Within r2SCAN+U, BaNi3V2O10H2 in R-3m is found to have an absolute value of eQV_zz/h at the nickel nucleus of 36.2 MHz, a max. NQR freq. (Ni) of 18.1 MHz, a principal EFG component V_zz at the V site of -0.55 ×10²¹ V/m², a vanadium electric field gradient (EFG) asymmetry parameter of 0.05, an absolute value of eQV_zz/h at the vanadium nucleus of 0.686 MHz and a max. NQR freq. (V) of 0.147 MHz.